AsGa4P2Sb [P3m1]
functional: PET-OMat-S (machine-learned potential)
elastic stiffness coefficient c44: 29.83 GPa
ν_VRH: 0.260
hardness (Vickers, empirical estimate): 5.137 GPa
longitudinal sound velocity v_l (polycrystalline): 4.726 km s⁻¹
transverse acoustic velocity v_T in polycrystalline form: 2.692 km s⁻¹
Θ_D (elastic): 309.9 K

CsCu4RbS8V2 [Pm]
functional: r²SCAN+rVV10+SOC
average electron effective mass: 3.45 m₀

CsInS2 [I4/mcm]
functional: PET-OMAD-S (machine-learned potential)
remark: without LO-TO splitting
highest phonon wavenumber at q = 0 (without LO–TO splitting): 329 1/cm

CuAgIn2S4 [I-4]
functional: r2SCAN
ω_max(Γ) of the simulation cell: 319.2 1/cm
energy of mixing ΔE_mix (reference states: CuInS2 and AgInS2, both in space group I-42d): 6.040 meV per atom